First-principles data

Formula	Space group	Method	Result
NaVO3	Ama2	r2SCAN meta-GGA	shear modulus 13.9 GPa; Young's modulus (Y) 34.8 GPa
NbCsO3	C2/m	r2SCAN meta-GGA	net magnetic moment μ 0.0 μB per atom
CrNiF6	R-3	r²SCAN+U	calculated min. direct gap 1.12 eV
Li2BeF4	Fddd	r²SCAN+rVV10	calculated density 2.55 g/cm^3; decomposition energy ΔE_d (compound minus competing phases) 39 meV atom⁻¹; cohesive energy E_c 4.84 eV per atom